DFT results

- pristine (101) face of TiO2 in the anatase structure, ordered monolayer of the thiol C11H22S (R-SH → RS* + H*, R = undec-10-enyl, H* on a surface anion), 5.17 molecules/nm², 2 per cell: r2SCAN+rVV10 on rev-vdW-DF2 geometries (remark: this kind of calculation missed its lab check; such changes were mostly too negative; protons moved, so the layer isn't quite the equation's product) WF shift vs. uncoated substrate (flat-band vacuum-level step) -1.01 eV
- gaseous Mo(acac), name: (acetylacetonato)molybdenum: ωB97M-V//ωB97X-D3(BJ) (remark: a ground state's spin is unsure) energy of the optimised cation relative to the vertically ionised molecule -0.41 eV